Simulation summary

Q: What does r²SCAN give for rhombohedral AlRhF₆ (R32, #155)?
A: The enthalpy of formation is -2.8 eV/atom.

Q: What does r²SCAN give for hexagonal Zr₄AlC₂ (P6₃/mmc, #194)?
A: The incompressibility is 130 GPa.

Task: estimate the HSE result for SiC (R3m).
Answer: calculated Eg 2.2 eV
Measurements on SiC (6H, P63mc) find a band gap of 3.0 eV (300 K).

Q: What does r²SCAN give for tetragonal Ca₅Mg₄Ge₄ (I4/m, #87)?
A: The mean formation energy of a set of vacancies is 1.17 eV.

Q: What does r²SCAN give for the (0001) surface of LaAl3 (P63/mmc)?
A: The surface formation energy is 1.1 J m-2.

Task: estimate the r²SCAN result for K6Sn2SiS9 (Pnma).
Answer: enthalpy of formation -1.1 eV/atom

Task: estimate the r²SCAN result for the (101) face of tetragonal KPtGa₆ (P4/mmm, #123) (alternate slab termination).
Answer: surface formation energy 0.8 J m-2

Task: estimate the r2SCAN+rVV10 result for ZnIn2SnSb4 (I-42m).
Answer: volume 33 Å³/atom

Task: estimate the r²SCAN result for orthorhombic ZnUO₄ (Imma, #74).
Answer: enthalpy of formation -2.7 eV/atom

Q: What does r²SCAN give for monoclinic Na₂PdPtCuAg (P2₁/m, #11)?
A: The net spin moment is 0.0 Bohr magnetons per atom.

Task: estimate the r²SCAN result for the (201) face of orthorhombic Ce₂Ta₂C₃ (Cmmm, #65).
Answer: WF 2.6 eV

Task: estimate the r²SCAN result for C15 YCo₂ (non-spin-polarized).
Answer: modulus of rigidity 47.8 GPa and modulus of elasticity in tension 129 GPa

Task: estimate the r²SCAN result for orthorhombic ThCoGe₂ (Immm, #71).
Answer: modulus of rigidity 63 GPa and modulus of elasticity in tension 163 GPa

Q: What does r²SCAN give for tetragonal BaSi₂Se₅ (I-42d, #122)?
A: The modulus of rigidity is 14 GPa and the modulus of elasticity in tension is 36 GPa.

Q: What does r²SCAN give for CsAg2Te2 (I4/mmm)?
A: The enthalpy of formation is -0.5 eV/atom.

Task: estimate the r²SCAN result for triclinic Ni₇Pt₄ (P-1, #2).
Answer: density 14.30 g/cm^3, signed distance to the hull of all other phases (positive above) 31 meV/atom, cohesive energy (E_coh) 5.10 eV/atom and density of states at the Fermi level 0.93 per eV per atom

Task: estimate the r²SCAN result for tetragonal CoMn₄N₄ (I4/m, #87).
Answer: enthalpy of formation -0.5 eV/atom

Q: What does r²SCAN give for hexagonal TaRu₃ (P-6m2, #187)?
A: The density is 13.73 g/cm^3, the signed distance to the hull of all other phases (positive above) is 311 meV/atom, the cohesive energy (E_coh) is 6.67 eV/atom and the density of states at the Fermi level is 0.95 per eV per atom.

Task: estimate the r²SCAN result for tetragonal Mg₂Co₅SiB₂ (P4/mbm, #127).
Answer: volume 10 Å³/atom

Task: estimate the r2SCAN+U result for triclinic Ca₆Ti₅H₄O₁₄ (P1, #1) (non-spin-polarized).
Answer: enthalpy of formation -2.8 eV/atom

Task: estimate the r²SCAN result for cubic Zn₄Ge₅P₆Te (F-43m, #216) (remark: with most of the surface rearranged).
Answer: ⟨γ⟩_Wulff 0.67 J m-2, flatness of the Wulff polyhedron 1, Wulff shape elongation 1 and energy of formation of a 5 nm nanocrystal -0.113 eV/atom

Task: estimate the an optimally tuned hybrid with spin-orbit coupling result for LiAgP2S6 (C2/m).
Answer: calculated Eg 3.0 eV

Q: What does r²SCAN give for trigonal Hg₃WO₅ (P3m1, #156)?
A: The density is 9.46 g/cm^3, the signed distance to the hull of all other phases (positive above) is 94 meV/atom and the cohesive energy (E_coh) is 3.78 eV/atom.

Task: estimate the HSE result for orthorhombic ZnBeS₂ (Pmn2₁, #31).
Answer: calculated Eg 3.9 eV

Q: What does r²SCAN give for hexagonal La₂O₃ (P6₃mc, #186)?
A: The modulus of rigidity is 28 GPa and the modulus of elasticity in tension is 77 GPa.

Task: estimate the HSE result for tetragonal Li₄Zn₂₇TeO₃₂ (P-4, #81).
Answer: calculated Eg 1.7 eV

Q: What does HSE give for monoclinic Be₃Ga₄AlSi₃BN₁₂ (Pc, #7)?
A: The volume is 9 Å³/atom.

Task: estimate the r²SCAN result for the (001) surface of Na3Li(C2O4)2 (P1).
Answer: surface formation energy 0.3 J m-2

Task: estimate the r²SCAN result for Ta7Sn2H (I4/mmm).
Answer: density 14.47 g/cm^3, cohesive energy (E_coh) 6.40 eV/atom and density of states at the Fermi level 0.762 per eV per atom

Q: What does r²SCAN give for Mn2Fe6AuN9 (R-3m)?
A: The largest atom-resolved magnetic moment is 3.08 μB, the volume magnetization μ0M is 0.00 T and the magnitude of the spin polarization at the Fermi level is 0.00 %.

Q: What does r2SCAN, against HSE06's band edges give for As on Se's site in antifluorite Rb2Se (Fm-3m)?
A: The donor ionization energy is 2.15 eV, the acceptor level above the VBM is 2.06 eV and the distance of the deepest charge transition level from the closer band edge is 0.61 eV.

Q: What does r²SCAN give for the (013) surface of NiRh2 (Immm)?
A: The WF is 5.0 eV.